Calculated properties

Compound & Symmetry & System & experimental value & Functional & Remark & Result \\
\hline
ScTe$_{5}$ & #63 & (010) surface & - & r2SCAN+rVV10 & - & vacuum work function 5.24 eV \\
YHf5N6 & C2/m & - & - & DFT (r2SCAN) & - & formation energy per atom -1.92 eV/atom \\
BaGe$_{2}$P$_{2}$ & #105 & - & - & an optimally tuned hybrid (PBE-based, with a spin-orbit correction) & - & calculated smallest vertical gap minus fundamental gap at the optimally tuned hybrid level 0.09 eV \\
barium metasilicate & #14 & - & BaSiO3 (orthorhombic, P212121): density = 4.399 g/cm³ (298 K) & DFT (r2SCAN) & - & crystallographic density D$_{x}$ 4.59 g cm⁻³; decomposition energy ΔE$_{d}$ (compound minus competing phases) 25 meV/atom; cohesion energy 6.26 eV/atom \\
LaCu$_{3}$Cr$_{4}$O$_{12}$ & #204 & - & - & r2SCAN+U & - & formation energy per atom -2.02 eV/atom \\
Ba$_{2}$BeP$_{2}$ & #72 & (130) surface & - & DFT (r2SCAN) & - & surface formation energy 0.44 J/m2 \\
silver(II) triflate & #2 & - & - & r2SCAN+rVV10 & - & modulus of rigidity 7 GPa; Young's modulus E 19 GPa \\
Ba5SrO6 & C2/m & (131) surface & - & DFT (r2SCAN) & with the NH3 split & E$_{ads}$(NH$_{3}$) on a metal or metalloid ion -0.68 eV \\